First-principles data

Au4CdAl3Ba3 [Cm, #8]
functional: DFT (r2SCAN)
volume per atom: 25.9 Å^3/atom

Sr2MgCd3Sb2Bi2 [Cm, #8]
functional: DFT (r2SCAN)
volume per atom: 31.5 Å^3/atom